{"compound": "rhombohedral K4BeAs2", "space_group": "R-3m", "system": "at 300 K", "method": "r2SCAN+rVV10", "frequency below which heat is carried in 100 nm grains (50%) [cm-1]": 41, "frequency below which heat is carried in 100 nm grains (90%) [cm-1]": 89}
{"compound": "NaSr4Sb3O12", "space_group": "P21/c", "system": "at 600 K", "method": "DFT-r2SCAN", "frequency below which heat is carried in 100 nm grains (50%) [cm-1]": 57, "frequency below which heat is carried in 100 nm grains (90%) [cm-1]": 307}
{"compound": "orthorhombic Ca2BiO2(AsO4)", "space_group": "Cmc21", "system": "at 300 K", "method": "DFT-r2SCAN", "frequency below which heat is carried in 100 nm grains (50%) [cm-1]": 49, "frequency below which heat is carried in 100 nm grains (90%) [cm-1]": 341}
{"compound": "monoclinic Sr4Cu2O7", "space_group": "P21/c", "system": "at 300 K", "method": "DFT-r2SCAN", "frequency below which heat is carried in 100 nm grains (50%) [cm-1]": 69, "frequency below which heat is carried in 100 nm grains (90%) [cm-1]": 181}
{"compound": "rhombohedral Ga7Te10", "space_group": "R32", "system": "at 600 K", "method": "r2SCAN+rVV10", "frequency below which heat is carried in 100 nm grains (50%) [cm-1]": 21, "frequency below which heat is carried in 100 nm grains (90%) [cm-1]": 65}
{"compound": "orthorhombic La2Se3 (dilanthanum triselenide)", "space_group": "Pnma", "system": "at 300 K", "method": "r2SCAN+rVV10", "frequency below which heat is carried in 100 nm grains (50%) [cm-1]": 60, "frequency below which heat is carried in 100 nm grains (90%) [cm-1]": 127}
{"compound": "Tl2Nb3Br9", "space_group": "C2/m", "system": "at 600 K", "method": "r2SCAN+rVV10", "frequency below which heat is carried in 100 nm grains (50%) [cm-1]": 16, "frequency below which heat is carried in 100 nm grains (90%) [cm-1]": 44}
{"compound": "orthorhombic AcTiAsO2", "space_group": "Cmcm", "system": "at 600 K", "method": "DFT-r2SCAN", "frequency below which heat is carried in 100 nm grains (50%) [cm-1]": 81, "frequency below which heat is carried in 100 nm grains (90%) [cm-1]": 347}
{"compound": "CuU3O10", "space_group": "P-1", "system": "at 300 K", "method": "DFT-r2SCAN", "frequency below which heat is carried in 100 nm grains (50%) [cm-1]": 57, "frequency below which heat is carried in 100 nm grains (90%) [cm-1]": 295}
{"compound": "MgZnSe2", "space_group": "Pmn21", "system": "at 300 K", "method": "r2SCAN+rVV10", "frequency below which heat is carried in 100 nm grains (50%) [cm-1]": 61, "frequency below which heat is carried in 100 nm grains (90%) [cm-1]": 115}
{"compound": "monoclinic AgCuGa2Te2Se2", "space_group": "C2", "system": "at 300 K", "method": "r2SCAN+rVV10", "frequency below which heat is carried in 100 nm grains (50%) [cm-1]": 37, "frequency below which heat is carried in 100 nm grains (90%) [cm-1]": 94}
{"compound": "tetragonal BaCaMn2O5", "space_group": "P4/mmm", "system": "at 300 K", "method": "r2SCAN+U", "frequency below which heat is carried in 100 nm grains (50%) [cm-1]": 155, "frequency below which heat is carried in 100 nm grains (90%) [cm-1]": 307}